First-principles data

tetragonal Ti<sub>2</sub>IrPtNi<sub>2</sub>Tl<sub>2</sub> in P-4m2
functional: BLYP
remark: doubtful: it includes the strain energy of another functional's geometry
ΔH<sub>f</sub>: -0.08 eV per atom

trigonal CaRh<sub>2</sub>O<sub>6</sub> in P-31m
functional: GGA-PBEsol
remark: doubtful
ΔH<sub>f</sub>: -1.24 eV per atom